Computed values

compound  space group  case  theory  remark  result
Si_ad on Si-terminated ZrSi(010) (CrB type)  -  bulk-truncated surface, most stable termination  r²SCAN  this method missed its lab check on pure metals' adatoms  migration barrier (along [001]) 1.00 eV; activation energy of diffusion, formation plus migration (along [001], stoichiometric crystal at 300 °C) 1.57 eV; migration barrier (across [001]) 1.00 eV; activation energy of diffusion, formation plus migration (across [001], stoichiometric crystal at 300 °C) 1.57 eV
TiSi2  Fddd  Ag migration by the vacancy mechanism, on Ti's site, paired with a vacancy of Ti, axes a < b < c  RPBE on r2SCAN geometries  not checked against measurements; an upper bound; activation energies built on it missed their lab check  migration barrier (in all three dimensions) 3.91 eV; top of the highest hop in which the guest moves (above the lowest guest-vacancy pair) 3.29 eV
intermetallic Al₃Y  P6₃/mmc, No. 194  interstitial yttrium (Yᵢ)  RPBE  the same calculation in r2SCAN missed its lab check on diffusion in compounds; a lower path may exist  migration barrier (in the basal plane) 1.70 eV; activation energy of diffusion, formation plus migration (in the basal plane, stoichiometric crystal at 300 °C) 6.36 eV; migration barrier (along c) 1.43 eV; activation energy of diffusion, formation plus migration (along c, stoichiometric crystal at 300 °C) 6.09 eV; migration barrier counted from the lowest metastable state on its path (along c) 0.65 eV
tantalum nitride (Ta₂N)  P3̄1m, No. 162  vacancy-assisted titanium migration, occupying the Ta lattice site, associated with a missing Ta atom  PBEsol on r2SCAN geometries  not checked against measurements; activation energies built on it missed their lab check  migration barrier (within the (001) plane) 3.56 eV; upper bound on the migration barrier (in all three dimensions) 4.14 eV; top of the highest hop in which the guest moves (above the lowest guest-vacancy pair) 3.56 eV
niobium nitride (NbN)  P6̄m2, No. 187  vacancy-assisted aluminum migration, occupying the Nb lattice site, associated with a missing Nb atom  optB86b-vdW on r2SCAN geometries  not checked against measurements; activation energies built on it missed their lab check  migration barrier (within the (001) plane) 2.83 eV; upper bound on the migration barrier (in all three dimensions) 3.53 eV; top of the highest hop in which the guest moves (above the lowest guest-vacancy pair) 1.01 eV
Ru  P63/mmc  W migration by the vacancy mechanism, on Ru's site, paired with a vacancy of Ru  RPBE on r2SCAN geometries  not checked against measurements  migration barrier (in all three dimensions) 2.14 eV; top of the highest hop in which the guest moves (above the lowest guest-vacancy pair) 1.68 eV; solute-vacancy binding energy (positive if they attract) 0.01 eV
intermetallic Ru₂Al₃  I4/mmm, No. 139  interstitial aluminum (Alᵢ)  GGA-PBEsol  the same calculation in r2SCAN missed its lab check on diffusion in compounds; uses lower magnetic states in which it wasn't relaxed  migration barrier (in the basal plane) 0.01 eV; activation energy of diffusion, formation plus migration (in the basal plane, stoichiometric crystal at 300 °C) 5.15 eV
titanium tantalum nitride (TiTaN₂)  I4₁/amd, No. 141  vacancy-assisted copper migration, atomically ordered alloy, impurity substituting for nitrogen and paired with a vacant nitrogen site  optB86b-vdW on r2SCAN geometries  not checked against measurements; activation energies built on it missed their lab check  migration barrier (along [010]) 2.63 eV; upper bound on the migration barrier (in all three dimensions) 2.76 eV; top of the highest hop in which the guest moves (above the lowest guest-vacancy pair) 1.91 eV
silicon vacancy on the silicon-terminated (021) face of C49-type HfSi₂  -  ideal truncation of the bulk crystal  RPBE  the same calculation in r2SCAN missed its lab check on pure metals' adatoms; another, rearranged cut of this plane is lower; this ideal face wouldn't be stable in equilibrium  migration barrier (along [100]) 0.94 eV; activation energy of diffusion, formation plus migration (along [100], stoichiometric crystal at 300 °C) 1.45 eV; migration barrier counted from the lowest metastable state on its path (along [100]) 0.73 eV; migration barrier (across [100]) 1.60 eV; activation energy of diffusion, formation plus migration (across [100], stoichiometric crystal at 300 °C) 2.12 eV
tungsten carbide (WC)  P6̄m2, No. 187  migration of the cobalt interstitial  PBEsol on r2SCAN geometries  not checked against measurements  migration barrier (within the (001) plane) 3.02 eV; upper bound on the migration barrier (in all three dimensions) 5.59 eV; solution energy at the highest saddle (against bulk Co) 8.53 eV
LuSi  Cmcm  Lu on Si's site paired with one Si vacancy  r²SCAN  this method missed its lab check on diffusion in compounds; a lower path may exist  migration barrier (along b) 4.13 eV; activation energy of diffusion, formation plus migration (along b, stoichiometric crystal at 300 °C) 9.25 eV
wurtzite AlN  -  Vac_N-mediated C_N diffusion, path: the lowest for long-range travel within one plane, charge +2  r²SCAN  not checked against measurements  migration barrier 3.39 eV
HfO2  Pca21  Cu migration by the interstitial mechanism, path: the lowest for long-range travel along one line, charge +2  r²SCAN  not checked against measurements  migration barrier 1.89 eV; migration volume (positive if pressure raises the barrier) 2.3 Å³
diffusion of the Al self-interstitial in bulk CsCl-type RuAl  -  -  RPBE  not checked against measurements; the defect's lowest form includes an antisite, and might come apart; a path might leave an antisite behind  migration barrier 0.38 eV
surface Ru vacancy on Ru/Si-terminated RuSi(211) (CsCl structure)  -  ideal truncation of the bulk crystal  RPBE  the same calculation in r2SCAN missed its lab check on pure metals' adatoms; this ideal face wouldn't be stable in equilibrium  migration barrier (along [01-1]) 2.02 eV
vanadium aluminum carbide (V₂AlC)  P6₃/mmc, No. 194  migration of the copper interstitial  optB86b-vdW on r2SCAN geometries  not checked against measurements  migration barrier (within the (001) plane) 0.68 eV; upper bound on the migration barrier (in all three dimensions) 7.03 eV; solution energy at the highest saddle (against bulk Cu) 2.69 eV